Computed values

When Fe$_2$NiTe$_3$ (R-3c) is calculated with SevenNet-0 (machine-learned potential) (remark: doubtful: the cell and its end members may not have kept one structure), the enthalpy of mixing ΔH$_{mix}$ from the P63/mmc end members FeTe and NiTe is -7.615 meV/atom.